DFT results

Formula; Symmetry; Case; lab value; Functional; Remark; Result
a-SiO2 with a low mass density; -; one Xe atom, at rest in the deepest energy well of a single cell, centered 3.72 Å from the closest atom of the undisturbed matrix, with a closest contact of 3.74 Å between Xe and O; -; r²SCAN+rVV10; the glass is a bond-switching model; "guest harm. vib. freq. (highest, glass fixed) 30 cm⁻¹; rigid-host harmonic frequency ω of guest mode 2 (in descending order of frequency) 20 cm⁻¹; 3rd highest harmonic normal-mode frequency of the gas species with the glass network fixed 10 cm⁻¹"
amorphous phase of In-Ga-Zn-O with 1:3:6 cation stoichiometry; -; Zn atom (bonded to 5 O at 1.94 to 2.25 Å), no defects, quench #1; -; HSE06 on r²SCAN geometries; "such values missed their lab check; a learned potential made the glass"; ⁶⁷Zn quadrupole coupling C_Q (eQV_zz/h) -21.2 MHz
InGaZnO4; P2/m; N on O's site, with its cations ordered, on the O site with 3 In + 1 Zn neighbours at a mean 2.12 Å, net spin 1 μB at charge +4 and 2 μB at charge +3, in a metastable form at charge +3; -; HSE06; "it has rearranged away from the named sites; one charge is never the lowest (negative U); an unsure charge correction"; "charge-state transition level (+4/+3) referenced to the VBM 2.44 eV; charge-state transition level (+4/+3) under the CBM 0.58 eV"
reaction Ru(acac)(CO)2* → Ru(acac)(CO)* + CO* on Ru(10-15); -; acac: acetylacetonate; -; RPBE//rev-vdW-DF2; the barrier may be too low, as DFT didn't follow the whole path; activation energy from the adsorbed reactant 0.68 eV
a free-standing (-101) film of 5 cation layers cut from monoclinic (P21/c) HfO2; -; bare; -; one-shot HSE06 on r²SCAN+rVV10 orbitals and geometries; "not checked against measurements; the k-mesh can miss a band edge"; "ionisation energy (mean of both faces) 7.62 eV; mean electron affinity of the two faces 2.00 eV; computed VBM–CBM gap (counting any surface states) 5.62 eV"
wurtzite-type AlN with scandium substituted on 20.8% of the cation sites; -; stress-free, Al38Sc10N48 SQS supercell, one configuration; -; r2SCAN; -; "unit-cell edge length a 3.201 Å; lattice constant c 5.017 Å"
(2×1)-reconstructed Si(100) surface with each dimer atom capped by one Cl; -; "Hf atom (in Br3Hf; bonded to 3 Br, and to Cl of the surface) of reacted HfBr4 (split into Br3ClHf (with Cl from the slab, with no bond to the surface) and Br (on Si)), adsorbed at an areal density of 0.85/nm²"; -; HSE06 ΔSCF on r²SCAN+rVV10 geometries; "its lab check passed, but had no case like this; its calibration, in a metal, may not carry over; other products may be lower; less sure for a transition metal in a compound"; Hf 4f7/2 BE (vs. E_vac of the adsorbate-free surface, one-point calibration to experiment) 22.92 eV
Cu; Fm-3m; -; cohesive energy = 336 kJ/mol (0 K); r²SCAN+rVV10; -; cohesive energy per atom 4.14 eV/atom